Mg2Au4CuSn (R-3m) by r2SCAN meta-GGA → formation energy -0.31 eV/atom
Ag₂CuSn (Pmmn), (100) surface, 9.2 Å film by PET-OMat-S (machine-learned potential) → surface energy 0.64 J/m2
Zr₃CrAl₂C₂ (P3m1), neutral Al antisite on the Zr site (site 1 of 3), 32-atom cell by r2SCAN meta-GGA → mean outward shift of the defect site's first shell of neighbours -0.014 Å, largest shift of a host atom 0.140 Å
ZrMoO4 (Cmmm) by DFT (PBEsol) → magnetic moment 0.33 μB/atom
Ti₃Mo₂Si₃ (Amm2), Sn replacing Si (site 4 of 4), 16.7% Sn by optB86b-vdW → density of states within about 0.4 eV of the Fermi level 0.747 states/eV per atom
FeRhNi₂ (P4/mmm) by DFT-LDA → density of states within about 0.4 eV of the Fermi level 1.185 states/eV per atom, spin polarisation near the Fermi level -13.96 %, largest spin moment on one atom 2.737 μB
YTiNbIr₂ (I4̄m2), Ni replacing Ir, 1 in 10 by r2SCAN meta-GGA → substitution energy 1.51 eV
Ca2PbBr6 (P-31m), (10-11) surface, 9.0 Å film by PBEsol+D3(BJ) (remark: doubtful: it includes the strain energy of another functional's geometry) → surface energy 0.34 J/m2
NdNiSb₂ (P4/nmm), (100) surface, 4.3 Å film by DFT (PBEsol) → work function 3.95 eV
ThNAt (P4/nmm), neutral vacancy on the N sublattice, 24-atom cell, from the pure elements by r2SCAN+D3(BJ) → formation energy 5.16 eV
ZrTaW₂C₄ (P2₁/m), (010) surface, 7.8 Å film by optB88-vdW → work function 4.26 eV
Ti₂NiAu (P4mm) by SevenNet-0 (machine-learned potential) → lowest optical phonon at the zone centre (negative if imaginary) 88.92 cm⁻¹
Mn₄Ru₈SbAs₃ (Pm3̄m) by DFT (PBEsol) → density 10.51 g/cm³, mean distance to the nearest neighbour 2.574 Å, lattice constant a 6.012 Å, mean distance from Sb to its 8 nearest neighbours 2.663 Å, mean distance from As to its 8 nearest neighbours 2.584 Å
Ta3Zr3GaBi2 (P-62m) by DFT (PBEsol) (remark: doubtful: the cell's symmetry or starting geometry may have kept it from a lower structure) → volume 20.5 Å³/atom
NbRu₃Ge₂ (P4/mmm) by DFT (PBEsol) → density of states within about 0.2 eV of the Fermi level 0.558 states/eV per atom, shear modulus (Hill average) 84.09 GPa, Young's modulus (Hill average) 226.5 GPa, elastic constant C11 374.3 GPa, elastic constant C12 155.7 GPa, elastic constant C13 201.8 GPa
Ga2AlBAs4 (Cm) by DFT (PBEsol) → computed smallest direct gap 0.587 eV
La₂MnIr₄As₃ (C222), Sb replacing As (4-fold site), 1 in 9 by MS1 (remark: not the ground state; doubtful: it includes the strain energy of another functional's geometry) → substitution energy 0.32 eV
Ag₁₂In₆Sn (R3̄), neutral vacancy on the In sublattice, 38-atom cell by optB88-vdW → density of states within about 0.4 eV of the Fermi level 0.344 states/eV per atom
Ta₇Cr₆ (R3̄m), (101̄1) surface, 4.2 Å film by HSEsol → density of states within about 0.2 eV of the Fermi level 0.846 states/eV per atom
Zr3AuN (Pm-3m) by HSE06 hybrid DFT → Poisson's ratio (Hill average) 0.270, longitudinal speed of sound in a polycrystal 5.690 km/s, transverse speed of sound in a polycrystal 3.196 km/s, elastic Debye temperature 408.4 K
SrPt3Si2 (P63/mmc) by r2SCAN+SOC (remark: doubtful: it includes the strain energy of another functional's geometry) → formation energy -0.85 eV/atom
MgLa4Co (F-43m) by DFT (PBEsol) → density of states within about 0.4 eV of the Fermi level 1.139 states/eV per atom
perovskite CaNbO₃, (001) surface, 5.5 Å film by DFT (PBEsol) → surface energy 1.27 J/m2
In₃AlSb₄ (Amm2) by DFT (PBEsol) → formation energy -0.07 eV/atom
Ca₄MgSe₅ (R3̄m), neutral Mg antisite on the Ca site (site 2 of 2), 30-atom cell, from the pure elements by BEEF-vdW (remark: doubtful: it includes the strain energy of another functional's geometry) → formation energy 1.70 eV
Ca₃ZnO₄ (Cmmm) by DD-RSH-CAM → computed widest gap near the Fermi level 5.863 eV, computed gap between filled and empty levels 5.863 eV
Ta₂Pd (Fmmm), (010) surface, 12.8 Å film by DFT (PBEsol) → work function 4.37 eV
PtAu2 (I4/mmm), Ni substituting for Pt, 1 in 9 by r2SCAN+rVV10 → density of states within about 0.4 eV of the Fermi level 0.502 states/eV per atom
Mn₃PtS₈ (R3̄m) by r2SCAN meta-GGA → electron effective mass 0.53 m_e
Mn2Al5Ga (Cmmm) by SevenNet-0 (machine-learned potential) → formation energy -0.19 eV/atom
La₄PdAg₃ (P4/mmm), (110) surface, 13.2 Å film by r2SCAN+rVV10 → surface energy 0.96 J/m2
Zr₃SiN (Cmcm), (100) surface, 6.9 Å film by DFT-LDA → work function 3.48 eV